According to TASK, a sheet of ThBrCl in P21/m (1 layer) has a density of states N(E) averaged over approximately E_F ± 0.2 eV of 0.417 states/eV per atom. At the PET-OMat-S+D3(BJ) (machine-learned potential) level, Li2HCl in R-3m shows a G_VRH of 23.93 GPa, a polycrystalline Young's modulus (Hill) of 58.66 GPa, a single-crystal elastic constant C11 of 78.20 GPa, a single-crystal elastic constant C12 of 28.55 GPa, a single-crystal elastic constant C13 of 10.44 GPa and a single-crystal elastic constant C33 of 69.04 GPa.